First-principles data

reconstructed α-cristobalite SiO2(101) with NH2, after adsorbing 2.5 HCl per nm², 1.63 nm² cell by HSE06//r2SCAN+rVV10 (remark: the surface is metastable, as it has a lower form) → shift of the vacuum level from the unmodified surface (against the potential deep in the slab) 1.33 eV
Al(CH2CHCH2)(C2H5)2(a) → Al(C2H5)2(a) + CH2CHCH2(a) at the Al-terminated NiAl(100) surface by RPBE//rev-vdW-DF2 → activation barrier from the adsorbed reactant 0.02 eV, energy of the transition state relative to the gas-phase reactant -1.20 eV
the fourth transition state in the aqueous cleavage of the Si-O bond of SiF3-OSn(OH)3 (a cluster model of a silicate of Sn) by OH⁻, 3 further explicit waters, etchant at 1 mol/L, associative path; at this point: H transfer by ωB97M-V/SMD//B3LYP-D4 → Si-O Wiberg bond order (bond to the leaving group) 0.45, intrinsic atomic orbital charge on the central Si 1.95 e, intrinsic atomic orbital charge on the leaving O -0.84 e
AlN(10-10), with one OH on each top Al and one H on each top N, after adsorbing 6.5 HCl per nm², 0.93 nm² cell by r2SCAN+rVV10 (remark: a rebuilt layer, which a real surface needn't reach; the starting surface has a lower form) → mean Bader charge before the modification (surface N bonded to 1 H of the added atoms) -2.50 e, mean Bader charge after the modification (surface N bonded to 1 H of the added atoms) -2.08 e, mean length of the intact back bonds to Al before the modification (surface N bonded to 1 H of the added atoms) 1.883 Å, mean length of the intact back bonds to Al after the modification (surface N bonded to 1 H of the added atoms) 1.907 Å
cubic SrTiO3 (space group Pm-3m), Cd on Ti's site by r2SCAN with HSE06 band edges (remark: a further charge may be stable) → highest stable charge 0.00 e, lowest stable charge -2 e
carbon on the oxygen site with added hydrogen near the interface of a-Al2O3 on a-In3GaZn2O8, 0.3 Å into the amorphous Al2O3 from interface 1 by HSE06 (remark: one site in one model; a metastable level; the glass itself may hold the carrier; includes a wider rearrangement of the stack; its depth differs with its charge; this method missed its lab check) → transition level above valence band of amorphous In3GaZn2O8 (+4/+3) 1.62 eV
non-crystalline In–Ga–Zn oxide with [In]:[Ga]:[Zn] = 1:3:2, H atom (neighbours Ga at 1.60 Å (which has 3 O), Zn at 1.82 Å (3 O); nearest O at 2.54 and 2.64 Å) at an O vacancy with one H 2.2 Å away (charge -1; as H on metal; the missing O was bonded to 3 Ga; the metals nearest to the vacant site are Ga at 1.6 Å, Ga at 1.6 Å, Ga at 2.5 Å, Ga at 3.2 Å and Ga at 3.3 Å) by HSE06 on r2SCAN geometries (remark: such values missed their lab check, which had only other elements; a learned potential made the glass; metals trap two of the electrons, and in HSE06 such forms are almost never as stable as charge +1) → quadrupole coupling C_Q of ²H 0.073 MHz, field-gradient asymmetry η 0.33
monoclinic HfO2, pair made of lutetium substituting for hafnium and titanium substituting for hafnium, charge +2, spin 3/2, about C1 symmetry, nucleus: Ti with 7 O at 1.83 to 2.21 Å, part of the defect, 2.12 Å from the atom with the most spin by PBEsol on HSE06 geometries (remark: transition-metal guests' couplings missed their lab check; much of the isotropic part may be the PAW potential's error; the orbital term is left out, and may be large) → isotropic ⁴⁷Ti hyperfine coupling a 1.64 MHz
Pd (space group Fm-3m), Br migration by the interstitial mechanism by PBEsol on rescaled r2SCAN geometries (remark: not checked against measurements; run without spin, though r2SCAN would give the crystal moments; the small cell strains the interstitial, raising its energy; the small cell strains the saddle, raising its energy; the barrier differs much at the rougher settings that chose the path) → migration barrier for diffusion in three dimensions (without zero-point energy) 0.56 eV, migration barrier for diffusion in three dimensions (with zero-point energy from r2SCAN) 0.55 eV
4H-SiC, gold substituting for silicon, 4H polytype, charge -3, on the Si site with 4 C at 1.89 to 1.90 Å, atom: Si with 4 C at 1.79 to 1.91 Å, 3.1 Å from the defect by r2SCAN ΔSCF (remark: such values missed their lab check; the frozen core may make Si's shifts 10 to 20% too large) → core-level Si 2p binding-energy shift (relative to the same site in the perfect crystal) -1.45 eV, core-level Si 2p binding-energy shift (relative to the mean over Si's sites in the perfect crystal) -1.43 eV, initial-state part of the Si 2p shift (relative to the same site in the perfect crystal) -1.42 eV, final-state (screening) part of the Si 2p shift (relative to the same site in the perfect crystal) -0.03 eV
wurtzite GaN (space group P63mc), Cd on Ga's site next to P on N's site, charge 0, spin 1/2, about Cs symmetry, nucleus: P with 3 Ga at 2.22 to 2.23 Å and 1 Cd at 2.42 Å, part of the defect and with the most spin by r2SCAN on HSE06 geometries → net spin on the atom (in its Voronoi cell) 0.453 electrons
a layer of atomic F on the Ru/Si-terminated CsCl-type RuSi(110) surface, 5.5 F atoms/nm² by r2SCAN+rVV10 on rescaled rev-vdW-DF2 geometries (remark: the same calculation in rev-vdW-DF2 missed its lab check on pure metals; metastable, as a structure with another adatom moved lies lower) → mean adsorption energy per F atom (F taken from gaseous HF minus ½ H2, negative if exothermic) -0.85 eV
antipolar orthorhombic (Pbca) ZrO2 with N on 1.56% of the anion sites and Cl on 1.56% of the anion sites, stress-free, Zr32O62NCl cell by r2SCAN+rVV10 → mean Bader charge of Zr 2.68 e, mean Bader charge of O -1.34 e, mean Bader charge of N -1.65 e, mean Bader charge of Cl -0.70 e
baddeleyite (ZrO2), pair made of niobium substituting for zirconium and an oxygen vacancy, charge 0, spin 1/2, on the O site with 4 Zr at a mean 2.21 Å, about C1 symmetry, nucleus: Zr with 6 O at 2.07 to 2.22 Å, 3.39 Å from the atom with the most spin by HSE06 (remark: hardly checked against measurements for such a metal; the isotropic part is numerically unsure by about 3 MHz; the isotropic part lacks core polarization) → isotropic ⁹¹Zr hyperfine coupling a 13.6 MHz
HfB2 (space group P6/mmm), diffusion of interstitial nitrogen, in the fastest direction, within the (001) plane, under 1 bar each of NH3 and H2, as if the solution stayed dilute and no compound formed by r2SCAN+rVV10 + harmonic transition-state theory on rescaled r2SCAN geometries and vibrations (remark: not checked against measurements; a lower path may have been missed) → log10 of the permeability in atoms/(m s) (100 °C) -51.1, log10 of the permeability in atoms/(m s) (400 °C) -17.9, log10 of the permeability in atoms/(m s) (800 °C) -2.4
SiO2 on (001)-oriented Si, O atom (bonded to 2 Si at 1.62 Å with an angle of 132°; 3.2 Å from the defect's centre; 3.0 Å into the amorphous SiO2 from the interface) at a Si dangling bond (backed by three Si, a model of the Pb1 centre) with added CH3 (charge 0; 0.5 Å into the amorphous SiO2 from the interface) in a stack by r2SCAN ΔSCF on HSE06 geometries (remark: atoms' shifts narrowly missed their lab check; one small model of the interface) → core-level O 1s binding-energy shift (relative to the mean line inside the amorphous SiO2 without the defect) -0.22 eV
cubic BAs, hydrogen interstitial defect, net spin 1 μB at charge 0 and 0 μB at charge -1, in a metastable form at charge -1 by HISS (remark: this method missed its lab check) → transition level above valence band (0/-1) 1.79 eV, transition level below conduction band (0/-1) 0.36 eV
reaction HI* → H* + I* on Mo(110) precovered with 1.1 PhMe per nm², 1.75 nm² cell by rev-vdW-DF2 (remark: this method missed its lab check on clean surfaces' barriers) → activation barrier from the adsorbed reactant 0.04 eV, reverse activation barrier from the separately adsorbed products 2.60 eV
zinc-blende GaAs (space group F-43m), Si on Ga's site next to a vacancy of Ga, charge -1, spin 1/2, about C1 symmetry, nucleus: Ga with 4 As at 2.46 to 2.49 Å, 5.87 Å from the atom with the most spin by PBEsol on HSE06 geometries → net spin on the atom (in its Voronoi cell) 0.025 electrons
non-crystalline In–Ga–Zn oxide with [In]:[Ga]:[Zn] = 1:3:6, Zn atom (bonded to 4 O; 2.96 Å from the defect) at interstitial H (charge -1; as a hydroxyl; nearest metals Ga at 2.3 Å, Zn at 2.3 Å, Zn at 2.6 Å, Zn at 2.7 Å and Zn at 2.8 Å) by r²SCAN (remark: not checked against measurements; a learned potential made the glass; metals trap two of the electrons, and in HSE06 such forms are almost never as stable as charge +1; without the cell's charged background, about 0.2 eV higher per unit of positive charge; with the core hole its sign may differ) → initial-state Zn 1s binding-energy shift (relative to its element's mean in the defect-free film) -0.04 eV, initial-state Zn 1s binding-energy shift (relative to the same atom without the defect) -0.07 eV
sapphire (Al2O3), pair made of magnesium substituting for aluminum and nitrogen substituting for oxygen, charge +3, spin 1/2, about C1 symmetry, nucleus: Al with 6 O at 1.84 to 1.97 Å, 2.73 Å from the atom with the most spin by r2SCAN on HSE06 geometries → quadrupole coupling eQVzz/h of ²⁷Al 3.12 MHz, net spin on the atom (in its Voronoi cell) 0.008 electrons
the reaction Rh(cyclo[CCH2CH2CHCHCH2CH2CH])(acac)* → Rh(acac)* + cyclo[CCH2CH2CHCHCH2CH2CH]* on Rh(100), acac: acetylacetonate by optB88-vdW//rev-vdW-DF2 (remark: the same calculation in rev-vdW-DF2 missed its lab check; a much lower path may exist; DFT didn't follow the whole path) → activation barrier from the adsorbed reactant 1.45 eV
non-crystalline In–Ga–Zn oxide with [In]:[Ga]:[Zn] = 3:2:1, In atom (bonded to 5 O; 3.32 Å from the defect) at an O vacancy with one H 2.9 Å away (charge -1; as H on metal; the missing O was bonded to 1 In, 1 Ga and 2 Zn; the metals nearest to the vacant site are Ga at 1.7 Å, In at 1.9 Å, Zn at 2.2 Å, Zn at 2.3 Å and In at 3.6 Å) by HSE06 on r2SCAN geometries (remark: such values missed their lab check, which had only other elements; a learned potential made the glass; it may ionize in a larger cell; metals trap two of the electrons, and in HSE06 such forms are almost never as stable as charge +1) → quadrupole coupling C_Q of ¹¹⁵In -170 MHz
substitutional Cl at the O site in amorphous InGaZnO4, at an O site originally bonded to Ga at 1.83 Å, Zn at 1.93 Å, Zn at 1.96 Å by HISS (remark: a learned potential made the glass; not checked against measurements; one site in one model; one of its charges may have a lower form; includes a lasting rearrangement of the glass) → transition level below conduction band (+1/-1) -1.27 eV